DFT results

compound, space group, method, ΔE_f [eV/atom]
CeOs4Sb12, "Im-3, cubic", r2SCAN meta-GGA, -0.23
Ba2Pd7ZnP3, "I-4m2, tetragonal", r2SCAN meta-GGA, -0.75
TlAgHfSe3, "P2_1/m, monoclinic", r2SCAN+rVV10, -0.94
Au4GaSb, "P-1, triclinic", r2SCAN meta-GGA, -0.01